Calculated properties

Calculations on a surface Ti atom (bonded to 5 N and H; 0.1 Å below the adsorbate-free surface's top heavy atom) beside the adsorbed product of the step SiH2(NEt2)2 → SiH2(NEt2)* + NEt2* on clean TiN(100) (surface coverage 0.86 nm⁻²) with RPBE ΔSCF on r2SCAN+rVV10 geometries (remark: its lab check passed, but had no case like this; the program warned about the relaxation's electronic state; its calibration, in a metal, may not carry over; the product may have lower forms) yield a core-level Ti 2p3/2 binding energy (from the Fermi level, calibrated to one measured line) of 454.63 eV.

Calculations on a surface Ti atom (bonded to 5 O, and to N of the adsorbate; 1.6 Å below the adsorbate-free surface's top heavy atom) beside intact adsorbed HNMe2 on anatase TiO2(001) hydroxylated to 4.7 terminal OH groups/nm² (surface coverage 0.78 nm⁻²) with r2SCAN ΔSCF on r2SCAN+rVV10 geometries (remark: the real surface's full reconstruction is left out; its calibration, in a metal, may not carry over; at best metastable, as a reacted form is lower; less sure for a transition metal in a compound) yield a core-level Ti 2p3/2 binding energy (from the vacuum level of the adsorbate-free surface, calibrated to one measured line) of 463.34 eV.

With PBEsol ΔSCF on r2SCAN+rVV10 geometries, we obtain for a surface Ti atom (bonded to 8 Si, and to N of the adsorbate; 0.1 Å above the adsorbate-free surface's top heavy atom) beside intact adsorbed W(NtBu)2(NMe2)2 on pristine C54 TiSi2(001) (surface coverage 0.64 nm⁻²) (remark: its lab check passed, but had no case like this; the thin slab distorts; the surface is metastable, as it has a lower form; partly dissociated, with a bond stretched by over 18%; its calibration, in a metal, may not carry over; a bond of the surface opens) a core-level Ti 2p3/2 binding energy (from the Fermi level, calibrated to one measured line) of 454.02 eV.

Calculations on a Ti atom (bonded to 3 N at 2.00 to 2.18 Å, 3 O at 2.17 to 2.66 Å and 1 F at 2.41 Å; bonded to the added F; in the electrode's outer plane that the polarization points towards) at interstitial F (1.6 Å into the electrode from the electrode's outer plane that the polarization points towards) in a stack of orthorhombic Hf0.5Zr0.5O2 between TiN(111) electrodes with 5.6 more O per nm² with LAK ΔSCF on r2SCAN geometries (remark: atoms' shifts narrowly missed their lab check; one small model of the interface; the oxide has a head-to-head domain wall; includes a wider rearrangement of the stack; atoms move off their sites; the defect has rebonded away from its first site) yield a core-level Ti 2p3/2 binding energy (from the Fermi level, calibrated to one measured line) of 454.85 eV and a core-level Ti 2p binding-energy shift (relative to the mean line inside the electrode without the defect) of -0.17 eV.

Calculations on a surface Ti atom (bonded to 10 Ti, and to C, O and Co of the adsorbate; 0.3 Å below the adsorbate-free surface's top heavy atom) beside the adsorbed product of the step CoCp(CO)2 → Co(C5H5)(CO)* + CO* on Ti(0001) (clean surface) (surface coverage 0.84 nm⁻²) with r2SCAN ΔSCF on r2SCAN+rVV10 geometries (remark: its lab check passed, but had no case like this; the product may have lower forms) yield a core-level Ti 2p3/2 binding energy (from the Fermi level, calibrated to one measured line) of 453.52 eV, a core-level Ti 2p3/2 binding-energy shift (relative to the substrate's own line) of -0.21 eV, an initial-state part of the Ti 2p3/2 shift (relative to the substrate's own line) of -0.24 eV and a final-state (screening) part of the Ti 2p3/2 shift (relative to the substrate's own line) of 0.03 eV.